First-principles data

| crystal | symmetry | method | energy of mixing from ZnSe and ZnTe in the F-43m structure [meV/atom] |
|---|---|---|---|
| ordered ZnTe$_{0.5}$Se$_{0.5}$ | P$\bar{4}$m2 | Stillinger-Weber (force field) | 16.90 |